Computed values

[PET-OMat-S+D3(BJ) (machine-learned potential)] InGaSSe in P3m1, biaxial ε∥ = +1.5%, (0001) plane: strain energy = 3.369 meV atom⁻¹, mean in-plane stress (negative in compression) = 1.381 GPa
[GGA-PBE] Sc5Al3N8 in Pm, -2.4% biaxial strain in the (001) plane, other dimensions held (remark: doubtful): strain energy = 21.87 meV atom⁻¹
[SevenNet-0 (machine-learned potential)] NaTlSb2Se4 in C2/m, +2% uniaxial strain along [001]: strain energy = 0.894 meV atom⁻¹, longitudinal stress in uniaxial tension (+) or compression (−) = 0.529 GPa
[MACE-MPA-0 (machine-learned potential)] rock-salt NbC in Fm-3m, -4.5% biaxial strain in the (111) plane, other dimensions held: strain energy = 123.4 meV atom⁻¹, mean in-plane stress (negative in compression) = -41.90 GPa
[MACE-MPA-0 (machine-learned potential)] zinc-blende AlP, +1% equibiaxial strain in (110), other strain components zero: strain energy = 2.900 meV atom⁻¹, mean in-plane stress (negative in compression) = 2.206 GPa
[SevenNet-0 (machine-learned potential)] In5GaSe6, sheet, strained +0.75% along both in-plane axes: strain energy = 0.730 meV atom⁻¹, average in-plane stress σ2D (+ tensile, − compressive) = 0.442 N/m
[GGA-PBEsol] tetragonal ZrO2, uniaxial strain ∥ [100]: -0.8%: strain energy = 0.584 meV atom⁻¹, longitudinal stress in uniaxial tension (+) or compression (−) = -1.918 GPa
[GGA-PBEsol] GaAl2P2As in Imm2, +4.5% shear strain between [001] and [100]: strain energy = 7.790 meV atom⁻¹, shearing stress = 2.622 GPa
[Stillinger-Weber (force field)] WMoS4, sheet, +2% uniaxial strain in its plane, at right angles to a shortest lattice vector, other dimensions held: strain energy = 4.007 meV atom⁻¹, 2D uniaxial stress σ (positive in tension) = 2.231 N/m
[rev-vdW-DF2] PdSeS in Pca21, -0.8% biaxial strain in the (001) plane (remark: doubtful): strain energy = 0.778 meV atom⁻¹
[MEAM (force field)] rock-salt TiN in Fm-3m, +0.8% biaxial strain in the (111) plane: strain energy = 2.315 meV atom⁻¹, mean in-plane stress (negative in compression) = 4.784 GPa
[rigid-ion Morse (force field)] BaCaZr2O6 in Imm2, sheared by +3% between the [001] and [010] axes: strain energy = 2.927 meV atom⁻¹, shearing stress = 2.228 GPa
[PET-OMAD-S+D3(BJ) (machine-learned potential)] SbSeI in Pnma, biaxial ε∥ = +1.2%, (100) plane: strain energy = 1.221 meV atom⁻¹, mean in-plane stress (negative in compression) = 0.515 GPa
[EAM (force field)] ordered W0.8Mo0.2 in R-3m, biaxial ε∥ = -1%, (0001) plane: strain energy = 5.367 meV atom⁻¹, mean in-plane stress (negative in compression) = -5.454 GPa
[r²SCAN] Be3MgO4 in I-42m, -1% biaxial strain in the (100) plane: strain energy = 1.463 meV atom⁻¹, mean in-plane stress (negative in compression) = -2.990 GPa
[PBE+D3(BJ)] NbW3Se8 in Imm2, uniaxial strain ∥ [001]: -3%: strain energy = 10.94 meV atom⁻¹, longitudinal stress in uniaxial tension (+) or compression (−) = -5.862 GPa
[SevenNet-l3i5 (machine-learned potential)] ordered Hf1.5Zr0.5N in Amm2, +1.5% equibiaxial strain in (100), other strain components zero: strain energy = 8.494 meV atom⁻¹, mean in-plane stress (negative in compression) = 5.590 GPa
[PET-MAD-S 1.6+D3(BJ) (machine-learned potential)] MgZn4SeTe4 in Imm2, uniaxial strain ∥ [001]: -2.4%: strain energy = 1.957 meV atom⁻¹, longitudinal stress in uniaxial tension (+) or compression (−) = -0.924 GPa
[GGA-PBEsol] ScTlS2 in P63/mmc, +2% biaxial strain in the (10-10) plane: strain energy = 6.217 meV atom⁻¹, mean in-plane stress (negative in compression) = 2.184 GPa
[PET-OMat-S (machine-learned potential)] Cd3Zn3S5Se in P3m1, uniaxial [11-20] strain of +3%, laterally clamped: strain energy = 5.523 meV atom⁻¹, longitudinal stress in uniaxial tension (+) or compression (−) = 2.419 GPa
[r²SCAN] WMoO6 in Imma, +0.5% biaxial strain in the (100) plane: strain energy = 0.673 meV atom⁻¹, mean in-plane stress (negative in compression) = 1.919 GPa
[rigid-ion Morse (force field)] Ba3Ti2SnO9 in Cmm2, uniaxial strain ∥ [010]: -1.2% (remark: doubtful): strain energy = 1.469 meV atom⁻¹, longitudinal stress in uniaxial tension (+) or compression (−) = -3.013 GPa
[CHGNet 0.3.0 (machine-learned potential)] Fe2PtNi in Pmm2, -1% biaxial strain in the (010) plane: strain energy = 0.863 meV atom⁻¹, mean in-plane stress (negative in compression) = -1.014 GPa
[GGA-PBEsol] ZnHgSSe in R3m, -1% uniaxial strain along [11-20]: strain energy = 0.463 meV atom⁻¹, longitudinal stress in uniaxial tension (+) or compression (−) = -0.580 GPa
[PET-OMAD-S (machine-learned potential)] Ti2InC MAX phase, biaxial ε∥ = +1.5%, (11-20) plane: strain energy = 5.530 meV atom⁻¹, mean in-plane stress (negative in compression) = 3.921 GPa
[PET-OMAD-S (machine-learned potential)] Ag3BO3 in R-3c, -0.75% biaxial strain in the (0001) plane (remark: doubtful: it relaxed to a cell whose proportions differ from the given one's by over 8%): strain energy = 0.262 meV atom⁻¹, mean in-plane stress (negative in compression) = -0.361 GPa
[PET-OMat-S (machine-learned potential)] Fe2Co4PbSi in R-3m, +1% equibiaxial strain in (0001), other strain components zero: strain energy = 2.956 meV atom⁻¹, mean in-plane stress (negative in compression) = 3.651 GPa
[GGA-PBE] GaAl2Sb2As in P3m1, +3% equibiaxial strain in (10-10), other strain components zero: strain energy = 17.24 meV atom⁻¹, mean in-plane stress (negative in compression) = 3.217 GPa
[PET-OMat-S (machine-learned potential)] Ag3Cu2In in P-6m2, -1.5% biaxial strain in the (0001) plane: strain energy = 3.308 meV atom⁻¹, mean in-plane stress (negative in compression) = -1.993 GPa
[GGA-PBEsol] ScZnAlO4 in R3m, +2% equibiaxial strain in (0001), other strain components zero: strain energy = 10.20 meV atom⁻¹, mean in-plane stress (negative in compression) = 7.632 GPa
[MACE-MPA-0 (machine-learned potential)] Mn2SnMoO7 in Cm, biaxial ε∥ = +2%, (001) plane (remark: doubtful: it relaxed to a cell whose proportions differ from the given one's by over 8%): strain energy = 4.809 meV atom⁻¹, mean in-plane stress (negative in compression) = 2.607 GPa
[MACE-MPA-0 (machine-learned potential)] Sn2GeSiO8 in Pmmm, biaxial ε∥ = +1%, (100) plane: strain energy = 1.968 meV atom⁻¹, mean in-plane stress (negative in compression) = 2.866 GPa